Calculated properties

| formula | case | theory | remark | stable charge with the Fermi level at the VBM of 4H-SiC [e] | stable charge with the Fermi level at the CBM of 4H-SiC [e] |
|---|---|---|---|---|---|
| O vacancy with added H and OH near the interface of SiO2 on the polar faces of 4H-SiC | depth 0.9 Å from interface 1 into amorphous SiO2, 4H-SiC Si face (0001) | TASK | one site in one model; shallow levels aren't counted; a lower structure may be missing | 2 | 0.00 |